With r2SCAN ΔSCF, we obtain for a Ga atom (neighbours O at 1.84, 1.90, 2.04 and 2.18 Å; H at 1.55 Å; nearest metal Ga at 2.85 Å; 1.55 Å from the defect) at an O vacancy holding one H (charge -1; as H on metal; the missing O was bonded to 3 Ga; nearest metals Ga at 1.7 Å, Ga at 1.8 Å, Ga at 2.2 Å, Zn at 2.9 Å and Ga at 3.1 Å) in gallium zinc oxide (amorphous, 2 Ga per 1 Zn) (remark: not checked against measurements; a learned potential made the glass; metals trap two of the electrons; without the cell's charged background, about 0.2 eV higher per unit of positive charge) a core-level Ga 2p binding-energy shift (relative to its element's mean in the defect-free film) of -0.43 eV. With r2SCAN ΔSCF on HSE06 geometries, we obtain for a Ga atom (bonded to 3 N at 1.88 to 1.89 Å and 1 F at 2.19 Å; bonded to the added F; 0.9 Å into the GaN from the interface at the Ga face (0001) of GaN) at an N vacancy with added F (charge +2; 1.6 Å into the GaN from the interface at the Ga face (0001) of GaN) in a stack of coherent epitaxial film of Al0.25Ga0.75N on the (0001) surface of GaN (remark: atoms' shifts narrowly missed their lab check; one small model of the interface; the alloy is an ordered stand-in) a core-level Ga 2p binding-energy shift (relative to the mean line inside the GaN without the defect) of 1.60 eV. With r2SCAN ΔSCF, we obtain for a Ga atom (with a share of the trapped electrons; neighbours O at 1.85, 1.99 and 2.05 Å; nearest metal Zn at 2.36 Å; 2.46 Å from the defect) at interstitial H (charge -1; as a hydroxyl; nearest metals Ga at 2.5 Å, Ga at 2.6 Å, Zn at 2.6 Å, Zn at 2.9 Å and Zn at 3.4 Å) in gallium zinc oxide (amorphous, 1 Ga per 1 Zn) (remark: not checked against measurements; a learned potential made the glass; metals trap two of the electrons; includes a lasting rearrangement of the glass; without the cell's charged background, about 0.2 eV higher per unit of positive charge) a core-level Ga 2p binding-energy shift (relative to its element's mean in the defect-free film) of -0.72 eV. Calculations on a Ga atom (neighbours O at 1.82, 1.84 and 1.95 Å; H at 1.55 Å; nearest metal Ga at 3.12 Å; 1.55 Å from the defect) at an O vacancy holding one H (charge +1; as H on metal; the missing O was bonded to 3 Ga; nearest metals Ga at 1.8 Å, Ga at 2.1 Å, Ga at 2.9 Å, Ga at 3.1 Å and Ga at 3.7 Å) in gallium zinc oxide (amorphous, 5 Ga per 1 Zn) with HSE06 ΔSCF on r2SCAN geometries (remark: not checked against measurements; a learned potential made the glass; includes a lasting rearrangement of the glass; without the cell's charged background, about 0.2 eV higher per unit of positive charge) yield a core-level Ga 2p binding-energy shift (relative to its element's mean in the defect-free film) of -0.22 eV. With r2SCAN ΔSCF, we obtain for a Ga atom (neighbours O at 1.85, 1.85 and 1.89 Å; H at 1.57 Å; nearest metal Ga at 2.97 Å; 1.57 Å from the defect) at interstitial H (charge -1; as H on metal; nearest metals Ga at 1.6 Å, Ga at 1.8 Å, Ga at 2.8 Å, Ga at 2.8 Å and Ga at 3.0 Å) in Ga2O3 with an amorphous structure (remark: not checked against measurements; a learned potential made the glass; usually not the lowest form at this charge; includes a lasting rearrangement of the glass; without the cell's charged background, about 0.2 eV higher per unit of positive charge) a core-level Ga 2p binding-energy shift (relative to its element's mean in the defect-free film) of -0.11 eV.